Computed values

In₂Te₅ (I4/m, no. 87) | GGA-PBE (remark: doubtful) | conduction-band effective mass: 0.33 m_0